Calculated properties

At the DFT (PBEsol) level, a neutral vacancy on the Cu sublattice (V_{Cu}) (4-fold site) in Cu5ZnO8 in F-43m (pure-element reservoirs, 28-atom supercell) shows an E_f of 2.52 eV.
According to DFT (PBEsol), a neutral Hg-on-Cd antisite in CdHg2ZnTe4 in P-42m (32-atom cell, from the pure elements) has an E_f of 0.45 eV.
According to HSE06 hybrid DFT, neutral In on the Sc site (In_{Sc}) (site 1 of 3) in Sc2InN3 in P2/m (pure-element reservoirs, 24-atom supercell) (remark: doubtful: it includes the strain energy of another functional's geometry) has an E_f of 4.68 eV.
At the HSE06 hybrid DFT level, a neutral Ta interstitial in Ti5TaC5 in P-1 (33-atom cell, from the pure elements) (remark: doubtful: it includes the strain energy of another functional's geometry) shows an E_f of 5.14 eV.
According to r2SCAN meta-GGA, a neutral Fe vacancy in Fe2CoAl4 in I4/mmm (28-atom cell, from the pure elements) has an E_f of 0.28 eV.
According to PET-MAD-S 1.6 (machine-learned potential), neutral interstitial Pt (Pt_{i}) in PtPd3Se8 in C2/m (pure-element reservoirs, 36-atom supercell) (remark: doubtful: it includes the strain energy of another functional's geometry) has an E_f of 0.21 eV.
At the DFT (PBEsol) level, a neutral Al vacancy (site 5 of 6) in Ga2Al6N7P in P3m1 (48-atom cell, from the pure elements) shows an E_f of 0.96 eV.
At the MACE-MPA-0 (machine-learned potential) level, neutral Ta on the Au site (Ta_{Au}) in Ta3Au in P4/mmm (32-atom host supercell, Ta-rich regime) shows an E_f of -0.03 eV.
At the HSE06+D3(BJ) level, a neutral vacancy on the Ga sublattice (V_{Ga}) (site 1 of 6) in InGa3TeSe3 in P1 (pure-element reservoirs, 32-atom supercell) (remark: doubtful: it includes the strain energy of another functional's geometry) shows an E_f of 2.46 eV.
According to r2SCAN meta-GGA, neutral Fe on the Zn site (Fe_{Zn}) in La2FeZnO6 in R-3 (pure-element reservoirs, 40-atom supercell) has an E_f of -0.58 eV.
According to DFT (PBEsol), a neutral vacancy on the Sc sublattice (V_{Sc}) (next to 4 Cu, 3 Ru, 6 Sc and 1 Zn) in Sc4RuCu2Zn in R-3m (pure-element reservoirs, 32-atom supercell) has an E_f of 3.04 eV.
At the r2SCAN+rVV10 level, neutral interstitial Au (Au_{i}) in Pd6AuSn12 in R-3 (pure-element reservoirs, 38-atom supercell) (remark: doubtful: it includes the strain energy of another functional's geometry) shows an E_f of -1.49 eV.